With r2SCAN + Boltzmann transport with a constant relaxation time, we obtain for Heusler YAu2In in Fm-3m (r2SCAN structure) (remark: this method missed its lab check on Hall coefficients for a constant mean free path; the mean Hall coefficient's sign depends on the scattering that is assumed) an ordinary RH (295 K, B → 0) of -0.063 ×10⁻¹⁰ m³/C. With DD-r2SCAN, we obtain for interstitial Ti (Tiᵢ) in monoclinic hafnium(IV) oxide (ground-state structure at each charge state q) (remark: the spin is unsure; not checked against measurements) a trap level Et − Ev (+3/+2) of 3.68 eV, a pressure derivative of the (+3/+2) level position above the valence-band maximum of -6 meV/GPa and a pressure coefficient of the energy separation from the (+3/+2) level up to the CBM of 14 meV/GPa. With ωB97M-V//r2SCAN+rVV10, we obtain for the reaction HfI* + F* + HI(g) → HfI2* + HF(g) at a top Hf atom (originally bonded to 6 F) on HfF₄ (100) (in-plane supercell area: 1.52 nm2) (remark: not checked against measurements; a state may be metastable) an energy of reaction for ligand uptake of 0.39 eV. Calculations on gaseous Ti(SiH3)Cl3 (name: trichloro(silyl)titanium) with ωB97X-D3(BJ) yield a ZPVE of 0.794 eV, a min. harmonic vib. freq. of 77 cm⁻¹ and a highest vibrational frequency in the harmonic approximation of 2263 cm⁻¹. With scalar-relativistic CCSD(T), we obtain for a neutral Se atom interacting with a neutral In atom in vacuum (lowest potential curve found, separated-atom asymptote set to zero) (remark: not checked against measurements) an interaction energy ΔE_int at 0.45 Å of 3392.8 eV, an interaction energy ΔE_int at 0.5 Å of 2430.7 eV, an interaction energy ΔE_int at 0.6 Å of 1358.5 eV, an interaction energy ΔE_int at 0.7 Å of 816.9 eV, an interaction energy ΔE_int at 0.8 Å of 502.1 eV and an interaction energy ΔE_int at 0.9 Å of 306.4 eV. Calculations on one fluorine atom introduced into the amorphous MoN structure (not ZPE-corrected, mean across cells) with RPBE on rescaled r2SCAN geometries (remark: not checked against measurements; a most stable site has a host atom moved to another place, and a lower one may have been missed; for H in metallic glasses such barriers are mostly above the measured ones; a learned potential made the glass) yield a diffusion energy barrier of 2.60 eV. Calculations on the gas-phase electron-impact dissociative ionization Ge(NH₂)₃ + e⁻ → NH₂⁺ + Ge(NH₂)₂ + 2e⁻ with CCSD(T)//ωB97X-D3(BJ) (remark: not checked against measurements) yield a thermodynamic energy threshold E_thr at 0 K of 12.57 eV. Calculations on gaseous Co(dmae)2 (dmae: 2-dimethylaminoethoxo) with ωB97M(2)//PBE0-D3(BJ) yield an energy of the quartet relative to the doublet of 68.8 kJ/mol. With DD-RSH-CAM, we obtain for In on Ga's site in zinc-blende GaAs in F-43m a closest indium–arsenic distance, charge state 0 of 2.57 angstrom and an off-center displacement of In (charge state 0) of 0.03 angstrom. With RPBE, we obtain for BaPdAs in #187 (remark: without dispersion, so weakly bound layers or chains may lie too far apart) a lattice parameter a of 4.434 angstrom and a c-axis lattice parameter of 4.856 angstrom. With HSE06-D3(BJ)//r2SCAN+rVV10, we obtain for the ligand transfer F* + GeCl4 → Cl* + GeFCl3, which hands Cl to a top Zr atom (originally bonded to 5 F and 3 O) on fluorinated (1̄11) facet of m-ZrO₂ carrying 18.0 F per square nanometre (in-plane supercell area: 1.33 nm2) (remark: r2SCAN+rVV10 missed its lab check on barriers; a higher saddle may lie on the way; the starting site has a lower form; the surface is metastable, as it has a lower form) an intrinsic barrier from the adsorbed state of 0.91 eV, a transition state energy with respect to the separated reactants of 0.30 eV, a reverse barrier from the adsorbed products of 0.11 eV and a maximum energy climb along the path through desorption, from any state to a later one of 1.06 eV. Calculations on Mo(C6H6)2 adsorbed on a-SiO₂ slab with 4.1 surface OH per nm² (1.45 nm² periodic slab model) with r2SCAN+rVV10 (remark: one patch of a glass that a learned potential made; the slab has a lower form) yield a closest Mo···H contact, Mo of the molecule to H of the surface of 2.81 angstrom and a net charge of the adsorbed molecule by Bader charge analysis of 0.11 e. Calculations on the vacancy-N pair (V_{O}–N_{O}) in rutile germanium(IV) oxide in #136 (charge +2, spin 1/2, about C2v symmetry, nucleus: N with 3 Ge at 1.86 to 2.11 Å, part of the defect and with the most spin) with PBEsol on HSE06 geometries yield an isotropic ¹⁴N hfcc of 24.3 MHz, a ¹⁴N dipolar HFCC A_dip (A∥ = A_iso + 2A_dip) of 36.6 MHz, a ¹⁴N quadrupole coupling constant e²qQ/h of 1.60 MHz and an atomic spin population (Voronoi partitioning) of 0.762 electrons. Calculations on Ga-doped wurtzite Al₀.₆₇Sc₀.₃₃N with Ga on 16.7% of cation sites ((0001) growth plane, 0% biaxial strain, disorder represented by a single quasi-random Al₂₄Sc₁₆Ga₈N₄₈ supercell) with LDA (remark: not checked against measurements) yield a lattice parameter a of 3.249 angstrom and a c-axis lattice parameter of 4.984 angstrom. With HSE06 on r2SCAN geometries, we obtain for an O atom (bonded to 3 In and 1 Zn; 3.10 Å from the defect) at an O vacancy holding two H (charge +2; as one H on metal and a hydroxyl; the missing O was bonded to 2 In, 1 Ga and 1 Zn; nearest metals Ga at 1.7 Å, Zn at 2.0 Å, In at 2.6 Å, In at 2.9 Å and Ga at 3.1 Å) in low-density a-InGaZnO₄ (ρ = 5.53 g/cm³) (remark: such values missed their lab check; a learned potential made the glass) a ¹⁷O quadrupolar coupling constant C_Q of -2.17 MHz. With B2GP-PLYP-D3(BJ)//ωB97X-D3(BJ), we obtain for the polar dissociation of an isolated InI₂ molecule to InI⁺ and I⁻ by electron impact (remark: not checked against measurements) a thermodynamic energy threshold E_thr at 0 K of 6.83 eV.